- Co3Pt2Pd in No. 123, uniaxial [110] strain of +0.8%: EAM (force field) V/N 13.0 Å3/atom